We ran MACE-MPA-0 (machine-learned potential) on ZnSnSbBi (R3m) (remark: without LO-TO splitting) and found that its top zone-centre optical mode is 166 1/cm.
We ran GGA-PBEsol on trigonal PdTl₂F₆ (P3̄m1) (remark: without LO-TO splitting) and found that its top zone-centre optical mode is 561 1/cm.
When tetragonal NiCu₈ (I4/mmm) is calculated with GGA-PBEsol (remark: without LO-TO splitting), the top zone-centre optical mode is 242 1/cm.
When TiTaMoRh (F-43m) is calculated with GGA-PBEsol (remark: without LO-TO splitting), the top zone-centre optical mode is 246 1/cm.
We ran PET-MAD-S 1.6 (machine-learned potential) on Ba2SrS3 (P-3m1) (remark: without LO-TO splitting) and found that its top zone-centre optical mode is 258 1/cm.
We ran GGA-PBEsol on YPtAu2 (I4/mmm) (remark: without LO-TO splitting) and found that its top zone-centre optical mode is 184 1/cm.
We ran r²SCAN on In2GeSTe2 (P3m1) (remark: without LO-TO splitting) and found that its top zone-centre optical mode is 198 1/cm.
We ran rVV10 on In2ZrI6 (R-3) (remark: without LO-TO splitting) and found that its top zone-centre optical mode is 165 1/cm.
We ran EAM (force field) on trigonal TaMo₅ (P3̄m1) (remark: without LO-TO splitting) and found that its top zone-centre optical mode is 253 1/cm.
When GaAlAsSb (R3m) is calculated with PET-MAD-S 1.6 (machine-learned potential) (remark: without LO-TO splitting), the top zone-centre optical mode is 366 1/cm.
When monoclinic Au₃InSbBi (P2₁/m) is calculated with GGA-PBEsol (remark: without LO-TO splitting), the top zone-centre optical mode is 143 1/cm.
We ran BEEF-vdW on trigonal SnGeTe₃ (P3̄1m) (remark: without LO-TO splitting) and found that its top zone-centre optical mode is 250 1/cm.
When orthorhombic SrAu₂SnSe₄ (I222) is calculated with PET-OMat-S (machine-learned potential) (remark: without LO-TO splitting), the top zone-centre optical mode is 221 1/cm.
We ran PET-MAD-S 1.6 (machine-learned potential) on orthorhombic MgY₃Ir₃Zn₂ (Amm2) (remark: without LO-TO splitting) and found that its top zone-centre optical mode is 290 1/cm.
When CaPdAgZn (R3m) is calculated with GGA-PBEsol (remark: without LO-TO splitting), the top zone-centre optical mode is 202 1/cm.
When FeCo4Pt (P6/mmm) is calculated with r²SCAN (remark: without LO-TO splitting), the top zone-centre optical mode is 288 1/cm.